Simulation summary

compound, space group, theory, remark, formation energy [eV per atom], expt.
Co2 Ni1 Sn4, No. 166, BLYP, -, 0.2, -
rock-salt ZrC, Fm-3m, r²SCAN, -, -1.1, formation enthalpy -45 kcal/mol (NaCl type)
Ag1 F8 Sr2 Y1, No. 139, PBEsol, -, -3.5, -
AuIn2Pd2Sb, R-3m, optB88-vdW, doubtful: it includes the strain energy of another functional's geometry, -0.2, -
B2 W1, No. 59, RPA@r2SCAN, -, -0.3, -
CaPdTe, F-43m, PET-OMat-S (machine-learned potential), -, -1.1, -
Al2 Cu2 Pd2 Ta1 Ti1, No. 115, SCAN, -, -0.5, -
Pd1 Ru1 Sc2, No. 123, MACE-MPA-0 (machine-learned potential), -, -0.8, -
Ge2 Sn1 Te3, No. 8, r²SCAN, -, -0.1, -
C1 Ga1 Nb2, No. 160, MACE-MPA-0 (machine-learned potential), -, -0.5, -
Fe6 Ge2 Si1 Sn3, No. 71, AM05, -, 0.0, -
SrMgSe2, R-3m, r²SCAN, -, -1.9, -
SrPd2As2, I4/mmm, r²SCAN, -, -0.8, -
At4 Cd4 Cl3 F1, No. 121, r2SCAN+rVV10+SOC, -, -0.8, -
TaTi2Ru3, P4/mmm, PBEsol, -, -0.6, -
Cd2 Se3 Zn1, No. 36, PET-OMat-S (machine-learned potential), -, -0.6, -
Hg1 Pb5 S6, No. 164, WC, doubtful: it includes the strain energy of another functional's geometry, -0.5, -
ordered SnS1.75Se0.25, No. 8, HSE06+D3(BJ), -, -0.6, -
Ga2 O1 Sc6, No. 225, r²SCAN, -, -1.1, -
ordered AuBr1.5Cl0.5, No. 6, rVV10, -, -0.3, -
La1 Mg1 Ni2 Si2, No. 164, PET-OMat-S (machine-learned potential), -, -0.6, -
KCuS, P-6m2, revTPSS, -, -0.6, -
K1 O3 Ru1, No. 123, PBEsol, -, -1.2, -
ordered In0.25Ga0.75P0.25Sb0.75, No. 25, r2SCAN+rVV10, doubtful: it includes the strain energy of another functional's geometry, -0.2, -